First-principles data

Q: What does HSE12s give for tetragonal Hf5P4 [I4/m]?
A: The electronic density of states near the Fermi level (within about 0.2 eV) is 0.445 states/eV per atom.

Task: estimate the PBEsol+SOC result for tetragonal Cu2MnPt [P4/mmm] (at 2.5 gigapascals).
Answer: electronic density of states near the Fermi level (within about 0.2 eV) 0.358 states/eV per atom, largest local spin magnetic moment μ_spin 3.770 μB and largest single-atom μ_orb (magnitude) 0.042 μB